According to r²SCAN+rVV10, I-4 Ni3P(110) on Pm-3m LuMg(110) has a work of separation W$_{sep}$ of 3.27 J m-2, a closest atomic contact across the interface of 2.55 Å and a Φ(film) − Φ(substrate) of 0.979 eV.
At the r²SCAN+rVV10 level, P63/mmc Ti3Al(0001) on P-3m1 Ho2O2Se(0001) (remark: this method failed a lab check: work of separation) shows a work of separation W$_{sep}$ of 1.93 J m-2.